Calculated properties

At the DFT (r2SCAN) level, TiMoC(100) (No. 119) (4.2 Å thick) shows a surface energy γ of 2.1 J/m².
According to DFT (PBE), Ni replacing Au (site 2 of 2) in Au$_{3}$Ag$_{3}$Sn$_{2}$ (No. 38) (site fraction 1/12) (remark: doubtful) has a substitution energy of 0.4 eV.
At the DFT (PBEsol) level, B replacing C in TiNbC$_{2}$ (No. 166) (site fraction 1/14) shows a DOS within ~0.4 eV of E$_{F}$ of 0.311 states/eV per atom.
According to DFT (PBEsol), a neutral P-on-N antisite defect (site 1 of 3) in TaNb$_{3}$PN$_{3}$ (No. 6) (32-atom supercell, elemental reference states) has a ΔE$_{f}$ of 1.2 eV.